First-principles data

PrSbTe in P4/nmm, #129 by PBEsol => net magnetic moment μ 0.6 μB per atom
CrNiTe2 in P-3m1, #164 by PBEsol => net magnetic moment μ 0.7 μB per atom
Fe3NiB2 (110) in Fmm2, #42, 5.4-Å-thick slab by PBEsol => net magnetic moment μ 1.1 μB per atom
β-FeB in Pnma, (001) surface, 4.0 Å film by PBEsol => net magnetic moment μ 1.0 μB per atom
Heusler MnAu2Al (110), 4.5-Å-thick slab by LDA => net magnetic moment μ 1.1 μB per atom
alpha-titanium trichloride, two-dimensional structure, 2-layer by r2SCAN+rVV10 => net magnetic moment μ 0.2 μB per atom
Hf2Ti2VN5 in Imm2, #44 by r2SCAN => net magnetic moment μ 0.2 μB per atom
gamma-nickel (111), 17.8-Å-thick slab by LDA (remark: doubtful) => net magnetic moment μ 0.6 μB per atom
vanadyl molybdate (VMoO5) in P4/n, #85 by r2SCAN+D3(BJ) => net magnetic moment μ 0.1 μB per atom
B2 cerium monotelluride (110), 8.0-Å-thick slab by LDA => net magnetic moment μ 0.6 μB per atom
VSnSe4 in C2/m, #12, two-dimensional structure, 2-layer by PBE+D3(BJ) => net magnetic moment μ 0.1 μB per atom
PdFe3 (110) in Fm-3m, #225, 8.3-Å-thick slab by PBE => net magnetic moment μ 2.2 μB per atom
Mn3Al in Fm-3m, #225 by LDA (remark: not the ground state; doubtful) => net magnetic moment μ 0.0 μB per atom
Fe2SeTe in P4/nmm, #129 by PBE+D3(BJ) => net magnetic moment μ 0.9 μB per atom
Sr4Ti2NbSnO12 in I4/mmm by PBE => net magnetic moment μ 0.0 μB per atom
β-MnO2 in P42/mnm, (001) surface, 7.2 Å film by PBE (remark: not the ground state) => net magnetic moment μ 1.0 μB per atom
MnCoPtNi, (110)-oriented film, slab thickness of about 8 Å, indexed in the ordered cell, Mn atoms nearest the surface replaced with Fe by AM05 => net magnetic moment μ 1.5 μB per atom
rutile manganese(II) fluoride (001), 6.6-Å-thick slab by PBEsol+U (remark: not the ground state) => net magnetic moment μ 1.7 μB per atom
CuRh2O4 in Fd-3m by r2SCAN+rVV10 => net magnetic moment μ 0.1 μB per atom
Rb4MoS4 in P-43m, #215 by HSE06@PBE => net magnetic moment μ 0.2 μB per atom
TaVN2 (11-20) in P-6m2, #187, 8.5-Å-thick slab by PBEsol => net magnetic moment μ 0.2 μB per atom
RhCoPt2 (010) in C2/m, #12, 8.1-Å-thick slab by PBEsol => net magnetic moment μ 0.8 μB per atom
MnCoPdNi (110) in Pmm2, #25, 8.5-Å-thick slab by WC => net magnetic moment μ 1.6 μB per atom
Fe3Ni2, (001)-oriented film, ~13 Å thick ({100} of the parent tetragonal lattice), outermost Ni replaced by Pt by PBE => net magnetic moment μ 1.8 μB per atom
CdMn3Te4 (10-10) in P-3m1, #164, 11.0-Å-thick slab by RPBE (remark: not the ground state) => net magnetic moment μ 1.6 μB per atom
PtNi6 in C2/m by PBEsol => net magnetic moment μ 0.6 μB per atom
iron selenide (FeSe) in P63mc, #186, (10-10) facet, 6.8-Å-thick slab by PBE (remark: not the ground state) => net magnetic moment μ 0.9 μB per atom
Li2FeCoO4 (010) in C2/m, #12, 5.6-Å-thick slab by PBEsol => net magnetic moment μ 0.6 μB per atom
Fe2CuPdN in P4/mmm, #123 by WC => net magnetic moment μ 1.1 μB per atom
MnBi2Se2Te2 in R-3m by PBE+D3(BJ) => net magnetic moment μ 0.7 μB per atom
NiFe (10-10) in R-3m, #166, 3.6-Å-thick slab by PBEsol => net magnetic moment μ 1.8 μB per atom
Fe8SeSTe6 in Amm2, #38 by LDA => net magnetic moment μ 0.9 μB per atom